First-principles data

a free-standing (110) film of 6 cation layers cut from tetragonal (P42/nmc) ZrO2, indexed on a 3.6 × 3.6 × 5.2 Å cell, with 2 H2O taken up on each face per 26 Å² cell by r²SCAN+rVV10 (remark: not checked against measurements) -> percent change in the distance between cation planes 1 and 2 with respect to the bulk (counting inward from each surface and averaging the two) 0.0 %, percent change in the distance between cation planes 2 and 3 with respect to the bulk (counting inward from each surface and averaging the two) -0.2 %, percent change in the distance between cation planes 3 and 4 with respect to the bulk (counting inward from each surface and averaging the two) 0.1 %
a free-standing (100) film of 6 cation layers cut from non-polar orthorhombic (Pbcn) HfO2, indexed on a 4.9 × 5.7 × 5.2 Å cell, at +1.5% biaxial strain, bare by r²SCAN+rVV10 (remark: this method missed its lab check) -> percent change in the distance between cation planes 1 and 2 with respect to the bulk (counting inward from each surface and averaging the two) -0.6 %, percent change in the distance between cation planes 2 and 3 with respect to the bulk (counting inward from each surface and averaging the two) -0.1 %, percent change in the distance between cation planes 3 and 4 with respect to the bulk (counting inward from each surface and averaging the two) -0.2 %
a free-standing (-101) film of 8 cation layers cut from monoclinic (P21/c) Hf0.5Zr0.5O2, Hf and Zr in alternate planes, with 1 × (O replaced by 2 Cl) on each face per 35 Å² cell by r²SCAN+rVV10 (remark: not checked against measurements) -> percent change in the distance between cation planes 1 and 2 with respect to the bulk (counting inward from each surface and averaging the two) -5.2 %, percent change in the distance between cation planes 2 and 3 with respect to the bulk (counting inward from each surface and averaging the two) 4.0 %, percent change in the distance between cation planes 3 and 4 with respect to the bulk (counting inward from each surface and averaging the two) 0.2 %, percent change in the distance between cation planes 4 and 5 with respect to the bulk (counting inward from each surface and averaging the two) 0.4 %